barium cyanamide [P3_121]
functional: r²SCAN
E_hull: 19 meV/atom
crystal binding energy relative to isolated atoms: 5.73 eV per atom
density: 4.43 g/cm^3
experiment: BaCN2 (orthorhombic, Pn21a or Pnma): density = 3.11 g/cm³ (single crystal, X-ray density, X-ray diffraction)